Within r²SCAN, TiNb5C2As2 in Amm2 is found to have a D_calc of 7.793 g/cm^3, an average distance from each atom to its closest neighbor of 2.251 Å, a lattice parameter a of 8.152 Å, a unit-cell edge length b of 3.348 Å, a length of lattice vector c of 10.72 Å and a mean Nb–neighbor distance (2 nearest neighbors) of 2.214 Å. Within HSE, Au2AgZn in P4/mmm is found to have a calculated band gap of 0.00 eV. A Ni atom occupying an Al lattice site (Ni_Al) in AgZn2AlSe4 in I-42m, no. 121 (1/5 substitution) was studied in r2SCAN+rVV10 (remark: doubtful), where its calculated maximum gap around the Fermi energy equals 0.809 eV. Within r²SCAN, a neutral O monovacancy (v_O) (next to 1 Ga, 1 Mg and 2 V) in MgVGaO4 in Imma, no. 74 (28-atom simulation cell) is found to have a mean outward NN displacement Δr around the defect of -0.070 Å and a maximum host-atom displacement of 0.301 Å. Within r²SCAN, Cu2Al2Se2TeS in P1 is found to have a K0 of 70 GPa. Within GGA-PBEsol, the (010) surface of Ba2N2F in C2/c (8.2 Å film) is found to have a calculated band gap of 0.16 eV. ordered In0.125Ga0.875P in R3m, no. 160 was studied in SCAN0, where its calculated maximum gap around the Fermi energy equals 2.840 eV and its calculated energy of the lowest unoccupied state relative to the highest occupied state equals 2.840 eV. The (101) surface of α″-Fe8N (8.3 Å thick film) was studied in HISS (remark: doubtful: this k-mesh is coarse for a metal), where its electron work function equals 4.48 eV.